First-principles data

- OS$_{3}$Sc$_{2}$Sr (Cmc2$_{1}$): PET-OMat-S+D3(BJ) (machine-learned potential) average volume per atom 19 A^3/atom